First-principles data

1. TaNbW6 (space group No. 123): DFT-r2SCAN lattice parameter a 4.518 Å, lattice parameter c 6.389 Å
2. LaAu2Zn2 (space group I4/mmm), In substituting for Zn, 1 in 10: DFT-r2SCAN lattice parameter a 4.176 Å, lattice parameter c 12.14 Å, mean dopant–neighbour distance over the 8 closest atoms 2.882 Å, ΔV_atom/V_atom 1.550 %
3. BeLa3LuS7 (space group P63): DFT-r2SCAN lattice parameter a 10.26 Å, lattice parameter c 6.224 Å
4. Co3N (space group P6322), Al substituting for Co, 1 in 18: DFT-r2SCAN lattice parameter a 4.548 Å, lattice parameter c 4.295 Å, mean dopant–neighbour distance over the 2 closest atoms 1.986 Å, ΔV_atom/V_atom 1.386 %
5. In3Ga5Sb8 (space group No. 25), arsenic substitutional on antimony (site 2 of 6), 1 of 16 replaced: DFT-r2SCAN lattice parameter a 4.450 Å, b 8.914 Å, lattice parameter c 12.41 Å, mean dopant–neighbour distance over the 4 closest atoms 2.584 Å, ΔV_atom/V_atom -1.412 %
6. Ba2ZrTiO6 (space group No. 99), iron substitutional on titanium, 1 of 4 replaced: DFT-r2SCAN lattice parameter a 5.734 Å, lattice parameter c 4.220 Å, mean dopant–neighbour distance over the 5 closest atoms 1.905 Å, ΔV_atom/V_atom -0.574 %
7. Ta3NbV2C3 (space group Cm): DFT-r2SCAN lattice parameter a 10.93 Å, b 3.060 Å, lattice parameter c 7.181 Å
8. PdNi2Sn (space group No. 123), indium substitutional on tin, 25% In doping: DFT-r2SCAN lattice parameter a 3.853 Å, lattice parameter c 3.708 Å, mean dopant–neighbour distance over the 12 closest atoms 2.698 Å, ΔV_atom/V_atom 0.035 %
9. Ta2VO6 (space group P42/mnm), Mo substituting for Ta, 1 in 8: DFT-r2SCAN (remark: not the ground state) lattice parameter a 4.757 Å, lattice parameter c 9.062 Å, mean dopant–neighbour distance over the 6 closest atoms 2.045 Å, ΔV_atom/V_atom -1.155 %
10. CaAuAlGe (space group R3m): DFT-r2SCAN lattice parameter a 4.290 Å, lattice parameter c 16.16 Å, density ρ 6.511 g/cc, mean distance to the closest neighbouring atom 2.712 Å, mean separation ⟨d⟩ between gold and its 6 closest neighbors 2.731 Å
11. Hg4SSeTe2 (space group No. 115): DFT-r2SCAN lattice parameter a 4.484 Å, lattice parameter c 12.58 Å, density ρ 7.671 g/cc, mean distance to the closest neighbouring atom 2.703 Å, mean separation ⟨d⟩ between mercury and its 4 closest neighbors 2.741 Å
12. MgY2HfO6 (space group No. 146): DFT-HSE06 lattice parameter a 5.538 Å, lattice parameter c 14.36 Å